Calculated properties

formula, system, method, remark, stable charge with the Fermi level at the VBM of monoclinic HfO2 [e], stable charge with the Fermi level at the CBM of monoclinic HfO2 [e]
"O-deficient site (V_O) with 2 F added, close to the monoclinic HfO2(001)/a-SiO2 interface", "within monoclinic HfO2, 0.2 Å away from interface no. 1", HISS, one site in one model; shallow levels aren't counted; includes a wider rearrangement of the stack, 0.00, -2